Simulation summary

CoZn2V2O8 (C2/c) by PBE+U => net moment 0.2 μB/atom